DFT results

With RPBE//rev-vdW-DF2, we obtain for the reaction Rh(C2H4)2(acac)* → Rh(C2H4)2* + acac* on Rh(211) precovered with 1.7 acac per nm² (1.78 nm² cell, acac: acetylacetonate) (remark: a lower path may have been missed; any barrier to entering the layer is left out; DFT didn't follow the whole path) an ETS relative to the gas-phase reactant of 2.24 eV.

With RPBE//rev-vdW-DF2, we obtain for the reaction HCOOH* → HCOO* + H* on Ru(10-15) precovered with 8.9 O per nm² (1.35 nm² cell) (remark: the layer rearranges into a higher form than its reference, and a lower one may exist; the search may have missed a lower arrangement of the layer; any barrier to entering the layer is left out) an ETS relative to the gas-phase reactant of 0.78 eV.

Calculations on the reaction Cu(hfac)(cod)* → Cu(cod)* + hfac* on Al-terminated θ-CuAl2(001) precovered with 13.7 H per nm² (1.83 nm² cell, cod: 1,5-cyclooctadiene, hfac: hexafluoroacetylacetonate) with optB88-vdW//rev-vdW-DF2 (remark: the same calculation in rev-vdW-DF2 missed its lab check on clean surfaces' barriers; the barrier may be too high, as the path starts above the reactants' lowest state; the saddle has no imaginary mode on a rigid slab; the surface itself rearranges; the layer rearranges into a higher form than its reference, and a lower one may exist; may include a further rebuilding of the surface; any barrier to entering the layer is left out) yield an ETS relative to the gas-phase reactant of -2.88 eV.

Calculations on the reaction NiCp(NO)* → Ni(cyclo[CCHCHCHCH])(NO)* + H* on Ni-terminated δ-Ni2Si(100) (axes b < a < c) precovered with 13.4 Si per nm² (lateral cell area: 1.05 nm²) with RPBE//rev-vdW-DF2 (remark: the surface itself rearranges) yield an ETS relative to the gas-phase reactant of 0.66 eV.

Calculations on the elementary step CH3CH2OH* → CH3CH2O* + H* over Mo(110) in the presence of 1.7 adsorbed PhEt molecules per nm² (1.75 nm² cell, PhEt: ethylbenzene) with rev-vdW-DF2 (remark: this method missed its lab check on clean surfaces' barriers; the search may have missed a lower arrangement of the layer; any barrier to entering the layer is left out) yield an ETS relative to the gas-phase reactant of -0.58 eV.

Calculations on the reaction CH3CH2OH* → CH2CH2OH* + H* on Ir(111) precovered with 7.8 Cl per nm² (1.03 nm² cell) with r²SCAN+rVV10//rev-vdW-DF2 (remark: the same calculation in rev-vdW-DF2 missed its lab check on clean surfaces' barriers; the barrier may be too high, as the path starts above the reactants' lowest state; the search may have missed a lower arrangement of the layer) yield an ETS relative to the gas-phase reactant of 0.44 eV and a transition-state energy relative to that on the clean surface, both referenced to the gas phase of 0.89 eV.

With RPBE//rev-vdW-DF2, we obtain for the reaction SiBrCl3* → SiCl3* + Br* on Si-terminated HfSi(210) (axes b < c < a) (remark: the path may rise further; only an estimate, as no saddle converged) an ETS relative to the gas-phase reactant of 0.59 eV.

Calculations on the reaction AlH3(N(CH3)3)* → AlH2(N(CH3)3)* + H* on Al/Sc-terminated Al3Sc(111) precovered with 5.2 I per nm² (lateral cell area: 1.16 nm²) with rev-vdW-DF2 (remark: this method missed its lab check on clean surfaces' barriers) yield an ETS relative to the gas-phase reactant of -0.97 eV.

Calculations on the reaction Si2Cl6* → 2 SiCl3* on Si-terminated tetragonal MoSi2(112) precovered with 1.8 C6H6 per nm² (lateral cell area: 1.65 nm²) with RPBE//rev-vdW-DF2 (remark: only an estimate, as no saddle converged; further bonds break past the saddle) yield an ETS relative to the gas-phase reactant of 2.58 eV.

With RPBE//rev-vdW-DF2, we obtain for the reaction AlI* → Al* + I* on Al/Co-terminated CoAl(110) precovered with 6.6 O per nm² (lateral cell area: 0.91 nm²) (remark: any barrier to entering the layer is left out) an ETS relative to the gas-phase reactant of -2.24 eV.

With RPBE//rev-vdW-DF2, we obtain for the reaction Hf(CH3O)(MeCp)2(CH3)* → Hf(CH3O)(MeCp)(CH3)* + (MeCp)* on Hf/N-terminated HfN(100) (remark: only an estimate, as no saddle converged) an ETS relative to the gas-phase reactant of 0.54 eV.

With RPBE//rev-vdW-DF2, we obtain for the surface reaction WOCl4_ad → WCl4_ad + O_ad on Si-terminated WSi2(112) (tetragonal phase) in the presence of 18.5 coadsorbed W per nm² (lateral cell area: 1.24 nm²) (remark: the barrier may be far too high, as the path may not begin at the reactant's lowest pose; the saddle has no imaginary mode on a rigid slab; the layer is metastable; further bonds break past the saddle) an ETS relative to the gas-phase reactant of -4.85 eV.

Calculations on the Ni(CO)4* → Ni(CO)3* + CO* step on Si-terminated NiSi2(111) already holding 2.6 N(CH3)2* per nm² (lateral cell area: 1.15 nm²) with r²SCAN+rVV10//rev-vdW-DF2 (remark: the same calculation in rev-vdW-DF2 missed its lab check on clean surfaces' barriers) yield an ETS relative to the gas-phase reactant of 0.25 eV.

Calculations on the NiSi(010) surface step SiF3N(CH3)2(ad) → SiF2N(CH3)2(ad) + F(ad) (Ni/Si-terminated, cell edges b < a < c) with RPBE//rev-vdW-DF2 yield an ETS relative to the gas-phase reactant of 1.23 eV.

Calculations on the Si2Cl6* → SiCl2SiCl3* + Cl* elementary reaction on Si-terminated NbSi2 ((10-12) facet) with an Cl precoverage of 7.8 per nm² (lateral cell area: 1.53 nm²) with r²SCAN+rVV10//rev-vdW-DF2 (remark: the same calculation in rev-vdW-DF2 missed its lab check on clean surfaces' barriers; the surface itself rearranges; counts from the reactant's rearranged layer; only an estimate, as no saddle converged) yield an ETS relative to the gas-phase reactant of 2.10 eV.

Calculations on Ti(CH3)Cl3* → TiCl3* + CH3* on C54-TiSi2(111) (Si-terminated) with 8.8 Si/nm² preadsorbed (lateral cell area: 1.36 nm²) with RPBE//rev-vdW-DF2 yield an ETS relative to the gas-phase reactant of 0.89 eV and a transition-state energy relative to that on the clean surface, both referenced to the gas phase of 0.38 eV.

Calculations on the reaction SiH4* → SiH3* + H* on Si-terminated CoSi2(111) precovered with 6.3 CH2CHCH2 per nm² (1.12 nm² cell) with r²SCAN+rVV10//rev-vdW-DF2 (remark: the same calculation in rev-vdW-DF2 missed its lab check on clean surfaces' barriers; the barrier may be too high, as the path starts above the reactants' lowest state; the surface itself rearranges; the layer rearranges into a higher form than its reference, and a lower one may exist; the search may have missed a lower arrangement of the layer; the barrier may be too low, as DFT didn't follow the whole path) yield an ETS relative to the gas-phase reactant of 2.20 eV.

Calculations on cyclo[CH2CH2CH2CH2CH2]* → cyclo[CH2CH2CH2CH2CH]* + H* on Pt(111) with RPBE//rev-vdW-DF2 yield an ETS relative to the gas-phase reactant of 1.18 eV.

With r²SCAN+rVV10//rev-vdW-DF2, we obtain for the reaction SiH2Cl2* → SiH2Cl* + Cl* on Si-terminated Mo3Si(110) precovered with 14.8 F per nm² (1.35 nm² cell) (remark: the same calculation in rev-vdW-DF2 missed its lab check on clean surfaces' barriers; the layer has a lower arrangement that the search missed; the surface itself rearranges; counts from the reactant's rearranged layer; the top may be too high, as its layer is in a higher form than the reactant's; may include a further rebuilding of the surface) an ETS relative to the gas-phase reactant of 1.89 eV.

Calculations on the reaction IrCl(CO)3* → IrCl(CO)2* + CO* on Si-terminated IrSi(011) (axes b < a < c) precovered with 3.8 N(CH3)2 per nm² (lateral cell area: 1.57 nm²) with optB88-vdW//rev-vdW-DF2 (remark: the same calculation in rev-vdW-DF2 missed its lab check on clean surfaces' barriers; the saddle has no imaginary mode on a rigid slab; any barrier to entering the layer is left out; the top lies below the separated reactants or products) yield an ETS relative to the gas-phase reactant of -2.27 eV.

With rev-vdW-DF2, we obtain for the reaction Ni(CH2CHCH2)(Cp)* → Ni(Cp)* + CH2CHCH2* on Al/Ni-terminated NiAl(110) precovered with 12.8 Al per nm² (lateral cell area: 0.94 nm²) (remark: this method missed its lab check on clean surfaces' barriers; the barrier may be far too high, as the path may not begin at the reactant's lowest pose; the surface itself rearranges) an ETS relative to the gas-phase reactant of -0.38 eV.

With RPBE//rev-vdW-DF2, we obtain for the reaction Rh(CH2CHCH2)(CO)2* → Rh(CH2CHCH2)(CO)* + CO* on Si-terminated MnP-type RhSi(011) (axes b < a < c) precovered with 7.6 CH3 per nm² (lateral cell area: 1.58 nm²) (remark: the barrier may be far too high, as the path may not begin at the reactant's lowest pose; the layer rearranges into a higher form than its reference, and a lower one may exist; the search may have missed a lower arrangement of the layer) an ETS relative to the gas-phase reactant of 3.31 eV.

Calculations on the reaction Ru(chd)(CO)3* → Ru(cyclo[CH2CHCHCHCHCH])(CO)3* + H* on Al-terminated RuAl(100) precovered with 1.9 CH3CH(CH2)CH3 per nm² (1.61 nm² cell, chd: 1,3-cyclohexadiene) with rev-vdW-DF2 (remark: this method missed its lab check on clean surfaces' barriers; any barrier to entering the layer is left out) yield an ETS relative to the gas-phase reactant of -0.31 eV.

Calculations on the reaction TiCpCl3* → TiCl3* + (Cp)* on Al-terminated γ-TiAl(110) precovered with 7.3 Cl per nm² (lateral cell area: 1.37 nm²) with optB88-vdW//rev-vdW-DF2 (remark: the same calculation in rev-vdW-DF2 missed its lab check on clean surfaces' barriers; the surface itself rearranges; the program warned about an electronic state; counts from the reactant's rearranged layer; the search may have missed a lower arrangement of the layer; may include a further rebuilding of the surface; the layer is metastable; a lower path may have been missed; only an estimate, as no saddle converged) yield an ETS relative to the gas-phase reactant of 1.30 eV.

Calculations on Al–CH3CH(CH2)CH3 bond scission in adsorbed Al(CH3CH(CH2)CH3)2(EtCp) giving Al(CH3CH(CH2)CH3)(EtCp)* + CH3CH(CH2)CH3* on Ni2Al3(10-11) with Al termination with RPBE//rev-vdW-DF2 (remark: the barrier may be too low, as DFT didn't follow the whole path) yield an ETS relative to the gas-phase reactant of 0.43 eV.